compound; case; functional; remark; result
InP (F-43m) with a substitutional silicon concentration of 1.2×10²¹ cm⁻³ (6.25% of the indium sublattice); periodic supercell, dopant charge state q = 0, undoped r2SCAN+rVV10 cell parameters, site point group -43m; DFT-r2SCAN; not checked against measurements; "mean bond distance between the silicon atom and its first neighbours 2.311 Å; off-site displacement of the silicon atom 0.00 Å; mean bond distance between the atom to be replaced and its first neighbours in the perfect host crystal 2.549 Å"
InGaZnO₄:Si (R3m, 25% substitution on the In site, [Si] = 3.1×10²¹ cm⁻³); crystal with Ga and Zn in separate layers, periodic array of neutral dopants, at the undoped r2SCAN lattice, site symmetry 3m; DFT-r2SCAN; not checked against measurements; "mean bond distance between the silicon atom and its first neighbours 1.871 Å; min. NN distance of Si 1.866 Å; largest distance from Si to a nearest neighbor 1.876 Å; off-site displacement of the silicon atom 0.02 Å; mean bond distance between the atom to be replaced and its first neighbours in the perfect host crystal 2.188 Å"
Ge (Fd-3m) doped with 0.463 at.% substitutional Si (2.0×10²⁰ cm⁻³); neutral dopant in a -43m configuration, repeated periodically, cell clamped at the dopant-free r2SCAN lattice; DFT-r2SCAN; not checked against measurements; "mean bond distance between the silicon atom and its first neighbours 2.416 Å; off-site displacement of the silicon atom 0.00 Å; mean bond distance between the atom to be replaced and its first neighbours in the perfect host crystal 2.458 Å"
InGaZnO₄ (space group R3m) with 6.25% Si substitution on the In sublattice (7.7×10²⁰ cm⁻³); crystal with Ga and Zn in separate layers, periodic array of neutral dopants, at the undoped r2SCAN lattice, site symmetry 3m; DFT-r2SCAN; not checked against measurements; "mean bond distance between the silicon atom and its first neighbours 1.865 Å; min. NN distance of Si 1.853 Å; largest distance from Si to a nearest neighbor 1.877 Å; off-site displacement of the silicon atom 0.01 Å; mean bond distance between the atom to be replaced and its first neighbours in the perfect host crystal 2.188 Å"